DFT results

According to vdW-DF-C09, monoclinic Cu4MoSO10 (space group Cm, no. 8) (remark: doubtful: it includes the strain energy of another functional's geometry) has an energy relative to the composition-weighted average of Cu2MoO5 and Cu2SO5 in their C2/m forms of 4.366 meV/atom.